DFT results

compound  case  method  remark  ⁶⁷Zn quadrupole coupling C_Q (eQV_zz/h) [MHz]
InGaZnO4 (amorphous, low density, 5.24 g/cm³)  Zn atom (bonded to 3 O and 1 H; to 4 O without the defect; 1.65 Å from the defect) at an O vacancy holding one H (charge -1; as H on metal; the missing O was bonded to 1 Ga and 2 Zn; nearest metals Zn at 1.6 Å, Ga at 1.7 Å, Zn at 2.1 Å, Zn at 2.8 Å and Zn at 3.7 Å)  LAK on r2SCAN geometries  such values missed their lab check; a learned potential made the glass; it may ionize in a larger cell; metals trap two of the electrons, and in HSE06 such forms are almost never as stable as charge +1  -25.8